DFT results

Q: What does r2SCAN+rVV10 give for Si(110) with one H on every top Si atom after H→F exchange of 9.6 per nm² (1.25 nm² supercell) (remark: this method missed its lab check on level shifts)?
A: The ΔE_vac vs. the unmodified surface (referenced to the potential deep in the slab) is 1.73 eV.

Q: What does HSE06//r2SCAN+rVV10 give for initially bare α-quartz SiO2(0001), closed by siloxane bridges, after replacing 3.5 O per nm² by 2 Cl each (1.44 nm² cell) (remark: a rebuilt layer, which a real surface needn't reach)?
A: The ΔE_vac vs. the unmodified surface (referenced to the potential deep in the slab) is 0.24 eV.

Q: What does rev-vdW-DF2//r2SCAN+rVV10 give for rearranged bare monoclinic HfO2(001) after replacement of 5.7 O/nm² with 2 F each (1.05 nm² supercell)?
A: The ΔE_vac vs. the unmodified surface (referenced to the potential deep in the slab) is 0.65 eV.

Task: estimate the r2SCAN+rVV10 result for hydroxyl-terminated alpha-Al2O3 (0001) (15.3 bridging OH per nm²) at a HF coverage of 4.4 per nm² (1.37 nm² supercell) (remark: a rebuilt layer, which a real surface needn't reach).
Answer: ΔE_vac vs. the unmodified surface (referenced to the potential deep in the slab) 1.31 eV

Q: What does RPBE//r2SCAN+rVV10 give for hydroxylated rutile SnO2(110), with 4.7 terminal OH and 4.7 bridging OH per nm², after replacing 4.7 OH per nm² by F (1.29 nm² cell) (remark: sensitive to the slab's thickness)?
A: The ΔE_vac vs. the unmodified surface (referenced to the potential deep in the slab) is 1.11 eV.

Q: What does RPBE//r2SCAN+rVV10 give for initially bare monoclinic ZrO2(-111), after adsorbing 10.5 HBr per nm² (1.33 nm² cell) (remark: a rebuilt layer, which a real surface needn't reach)?
A: The ΔE_vac vs. the unmodified surface (referenced to the potential deep in the slab) is 1.73 eV.

Task: estimate the rev-vdW-DF2//r2SCAN+rVV10 result for F-exchanged β-Si3N4(0001) (initially 6.0 OH and 6.0 NH per nm², 2.0 OH per nm² replaced by F) (1.50 nm² supercell) (remark: the starting surface has a lower form).
Answer: ΔE_vac vs. the unmodified surface (referenced to the potential deep in the slab) -0.14 eV

Q: What does RPBE//r2SCAN+rVV10 give for Ge(100)-p(2×2) + 4.7 F/nm², adsorbed on the bare buckled-dimer surface (1.28 nm² supercell) (remark: r2SCAN+rVV10 missed its lab check on level shifts)?
A: The ΔE_vac vs. the unmodified surface (referenced to the potential deep in the slab) is 1.66 eV.

Task: estimate the RPBE//r2SCAN+rVV10 result for initially bare wurtzite ZnO(10-10), after adsorbing 8.9 HF per nm² (1.34 nm² cell) (remark: a rebuilt layer, which a real surface needn't reach).
Answer: ΔE_vac vs. the unmodified surface (referenced to the potential deep in the slab) 0.66 eV

Q: What does rev-vdW-DF2//r2SCAN+rVV10 give for H-adsorbed bixbyite-phase In2O3(111) (surface density 2.3 H nm⁻², no preadsorbed species) (1.78 nm² supercell) (remark: electrons probably enter the slab's conduction band, so it's sensitive to the cell and method)?
A: The ΔE_vac vs. the unmodified surface (referenced to the potential deep in the slab) is -0.81 eV.

Q: What does HSE06//r2SCAN+rVV10 give for initially bare Si0.5Ge0.5(100), with buckled dimers (p(2×2)), after adsorbing 6.5 HCl per nm² (1.23 nm² cell) (remark: a rebuilt layer, which a real surface needn't reach; one random arrangement of the alloy; r2SCAN+rVV10 missed its lab check on level shifts)?
A: The ΔE_vac vs. the unmodified surface (referenced to the potential deep in the slab) is 0.42 eV.

Q: What does RPBE//r2SCAN+rVV10 give for a reconstructed, initially bare β-Ga2O3(010) surface with 5.1 HBr/nm² adsorbed (1.37 nm² supercell) (remark: a rebuilt layer, which a real surface needn't reach)?
A: The ΔE_vac vs. the unmodified surface (referenced to the potential deep in the slab) is -0.41 eV.

Q: What does rev-vdW-DF2//r2SCAN+rVV10 give for GaN(0001), with NH2 on three in four of the top Ga atoms and NH3 on the rest, after replacing 1.0 NH2 per nm² by F (1.05 nm² cell) (remark: the polar slab has an unscreened field)?
A: The ΔE_vac vs. the unmodified surface (referenced to the potential deep in the slab) is 0.19 eV.

Q: What does rev-vdW-DF2//r2SCAN+rVV10 give for bare InP(110) following chlorine adsorption, 5.4 × 10¹⁴ cm⁻² Cl added (1.47 nm² supercell) (remark: a rebuilt layer, which a real surface needn't reach; r2SCAN+rVV10 missed its lab check on level shifts)?
A: The ΔE_vac vs. the unmodified surface (referenced to the potential deep in the slab) is 1.45 eV.

Q: What does r2SCAN+rVV10 give for anatase TiO2(101), initially without adsorbates, modified by swapping 0.9 O per square nanometre for 2 Br apiece (1.16 nm² supercell)?
A: The ΔE_vac vs. the unmodified surface (referenced to the potential deep in the slab) is 0.50 eV.